Crystal; Symmetry; System; Theory; Remark; Result
Mg3MoN4; C2/m; (001) surface, 12.1 Å film; AM05; doubtful: it includes the strain energy of another functional's geometry; surface energy 1.13 J/m²
CaAl2Te4; -; (100) thin film, ~12 Å thick, indexed on the ordered crystal's axes, outermost Te replaced by S; HSE12; -; calculated smallest direct gap 2.991 eV
Sr3LaTa2Fe2O12; P1; F_O (site 3 of 12), dopant: F, 8.33%; DFT-r2SCAN; doubtful: two programs disagree under PBEsol; "density of states within about 0.4 eV of the Fermi level 0.065 states/eV per atom; spin polarisation near the Fermi level -100 %; net spin moment of the cell 8 μB; largest spin moment on one atom 3.557 μB"
Zr3TiMoC5; Cm; Mo_Zr[0] (site 1 of 3), supercell size: 30 atoms, reference: pure elements; DFT-r2SCAN; doubtful: it includes the strain energy of another functional's geometry; defect formation energy 2.11 eV